Simulation summary

Task: estimate the r2SCAN meta-GGA result for MgIrZnSi in P63mc.
Answer: worst-axis ρ0λ 136 ×10⁻¹⁶ Ω m²

Task: estimate the r2SCAN meta-GGA result for La2CoPd in #38.
Answer: worst-axis ρ0λ 35.4 ×10⁻¹⁶ Ω m²